Simulation summary

MS0 gives CuSbF6 (R-3, no. 148) a N(E) within ~0.2 eV of EF of 0.367 states/eV per atom and a maximum local spin moment of 0.171 μ_B.
rev-vdW-DF2 gives SnGeSe3 (P-31m, no. 162) a N(E) within ~0.2 eV of EF of 0.422 states/eV per atom.
DFT-LDA gives RuNi3 (Pm-3m) a N(E) within ~0.2 eV of EF of 1.670 states/eV per atom, a GH of 117.3 GPa, a Young's modulus E in the Hill approximation of 309.2 GPa, an elastic stiffness coefficient c11 of 380.8 GPa, an elastic stiffness coefficient c12 of 234.3 GPa and an elastic stiffness coefficient c44 of 160.8 GPa.
DFT (PBEsol) predicts that MgAu5Ag2 (I4/mmm) (+1.5% biaxial strain in the (100) plane) has a N(E) within ~0.2 eV of EF of 0.275 states/eV per atom, a strain energy per atom of 2.333 meV atom⁻¹ and an average in-plane normal stress (+ tensile, − compressive) of 1.593 GPa.
AM05 gives Rh2Ga2Ge (P-3m1, no. 164) (remark: doubtful: the average over energy may be far from the value at the Fermi level itself, and can even change the other way) a N(E) within ~0.2 eV of EF of 0.523 states/eV per atom.
HSE06 hybrid DFT predicts that W2MoCo2Si4 (P3m1, no. 156) has a N(E) within ~0.2 eV of EF of 0.220 states/eV per atom.
r2SCAN+rVV10 gives VMnGaC (P63mc, no. 186) a N(E) within ~0.2 eV of EF of 0.301 states/eV per atom, a spin polarization P close to the Fermi level of -61.59 % and a maximum local spin moment of 2.872 μ_B.
DFT (PBEsol) predicts that MnFe2Si3 (Cmmm) (on the lattice of MnFe2Ge3) has a N(E) within ~0.2 eV of EF of 0.619 states/eV per atom, a spin polarization P close to the Fermi level of -53.16 %, a GH of 84.97 GPa, a Young's modulus E in the Hill approximation of 207.8 GPa, a maximum local spin moment of 1.785 μ_B and a Hill-averaged Poisson ratio of 0.223.
r2SCAN+SOC gives Cu2Ni (P-3m1, no. 164) a N(E) within ~0.2 eV of EF of 0.568 states/eV per atom.
MS2 predicts that ordered Hf0.5Ti1.5CN (Pmmm, no. 47) has a N(E) within ~0.2 eV of EF of 0.272 states/eV per atom.
DFT-LDA gives Li3Mg (Fm-3m, no. 225) a N(E) within ~0.2 eV of EF of 0.528 states/eV per atom and an average Fermi velocity of 7.295 10⁵ m/s.
r2SCAN meta-GGA predicts that Sc5In4Ge (P4/mmm, no. 123) (+3% biaxial strain in the (110) plane, other dimensions held) has a N(E) within ~0.2 eV of EF of 0.996 states/eV per atom, a strain energy per atom of 18.84 meV atom⁻¹ and an average in-plane normal stress (+ tensile, − compressive) of 4.412 GPa.
EV93 gives Pt5Cu (P4/mmm, no. 123) a N(E) within ~0.2 eV of EF of 1.556 states/eV per atom.
Measurements on HfN (cubic, Fm-3m) find a shear modulus of 202 GPa. Measurements on HfN (fcc, Fm-3m) find a Young's modulus of 530 GPa. r2SCAN meta-GGA gives HfN (P63/mmc) (started as NiAs type) a N(E) within ~0.2 eV of EF of 0.312 states/eV per atom, an average Fermi velocity of 5.442 10⁵ m/s, a GH of 139.2 GPa, a Young's modulus E in the Hill approximation of 353.8 GPa, an elastic stiffness coefficient c11 of 459.6 GPa and an elastic stiffness coefficient c12 of 110.5 GPa.
r2SCAN meta-GGA predicts that Ti2NbMo3 (R-3m, no. 166) has a N(E) within ~0.2 eV of EF of 0.619 states/eV per atom, a GH of 64.62 GPa, a Young's modulus E in the Hill approximation of 173.9 GPa, an elastic stiffness coefficient c11 of 287.1 GPa, an elastic stiffness coefficient c12 of 154.9 GPa and an elastic stiffness coefficient c13 of 130.8 GPa.
DFT (PBEsol) gives CaNi3Si2 (P6/mmm) (-1% biaxial strain in the (10-10) plane) a N(E) within ~0.2 eV of EF of 0.617 states/eV per atom, a strain energy per atom of 2.681 meV atom⁻¹ and an average in-plane normal stress (+ tensile, − compressive) of -3.068 GPa.
DFT (PBEsol) gives Al2B2N3As (R3m) (on the lattice of Ga2B2N3As) a N(E) within ~0.2 eV of EF of 0.079 states/eV per atom.
DFT (PBEsol) predicts that Ir4CuPd3 (Fmm2, no. 42) (on the lattice of Ir4CuNi3) has a N(E) within ~0.2 eV of EF of 0.969 states/eV per atom.
rev-vdW-DF2 predicts that ordered Hf0.5Ti0.5Br3 (P-31m, no. 162) (+4.5% biaxial strain in the (11-20) plane) has a N(E) within ~0.2 eV of EF of 0.651 states/eV per atom and a spin polarization P close to the Fermi level of 78.71 %.
r2SCAN meta-GGA predicts that MgCuAgZn6 (Cm, no. 8) (+1.5% biaxial strain in the (010) plane) has a N(E) within ~0.2 eV of EF of 0.256 states/eV per atom and an average in-plane normal stress (+ tensile, − compressive) of 1.344 GPa.
DFT (PBEsol) predicts that Sr2Ni6Sn (C2/m, no. 12) (+1% uniaxial strain along [100]) has a N(E) within ~0.2 eV of EF of 0.884 states/eV per atom, a strain energy per atom of 0.400 meV atom⁻¹ and a uniaxial stress (tension positive) of 0.662 GPa.
DFT-LDA gives ZrIr6Al (P4/mmm, no. 123) a N(E) within ~0.2 eV of EF of 0.874 states/eV per atom.
r2SCAN+SOC gives Hf2Cu2GaSiAs2 (P-4m2) a N(E) within ~0.2 eV of EF of 0.230 states/eV per atom.
r2SCAN meta-GGA gives CSi7 (P-4m2, no. 115) a N(E) within ~0.2 eV of EF of 0.023 states/eV per atom.
r2SCAN meta-GGA predicts that Mg3Y4Sn (R-3m, no. 166) (-0.8% uniaxial strain along [11-20]) has a N(E) within ~0.2 eV of EF of 0.679 states/eV per atom, a strain energy per atom of 0.341 meV atom⁻¹ and a uniaxial stress (tension positive) of -0.558 GPa.
BEEF-vdW gives Ta2MoSi2 (P4/mbm, no. 127) a N(E) within ~0.2 eV of EF of 0.593 states/eV per atom.
AM05 predicts that Ta2Mo5 (R-3m) has a N(E) within ~0.2 eV of EF of 0.464 states/eV per atom.
r2SCAN+rVV10 gives GeTe (Pmma, no. 51) a N(E) within ~0.2 eV of EF of 0.213 states/eV per atom and an average Fermi velocity of 4.542 10⁵ m/s.
DFT (PBEsol) predicts that FeCo4Zn (C2/m) has a N(E) within ~0.2 eV of EF of 0.842 states/eV per atom, a spin polarization P close to the Fermi level of -54.39 % and a maximum local spin moment of 2.489 μ_B.
rVV10 gives ordered TiS1.5Te0.5 (P3m1, no. 156) (at 6 GPa) a N(E) within ~0.2 eV of EF of 0.382 states/eV per atom.
r2SCAN+SOC predicts that Ca5PdAg4 (P4/mmm) has a N(E) within ~0.2 eV of EF of 0.576 states/eV per atom.
DFT (PBEsol) gives TiRuAl5 (P4/mmm) (-3% biaxial strain in the (001) plane) a N(E) within ~0.2 eV of EF of 0.371 states/eV per atom, a strain energy per atom of 20.35 meV atom⁻¹ and an average in-plane normal stress (+ tensile, − compressive) of -7.012 GPa.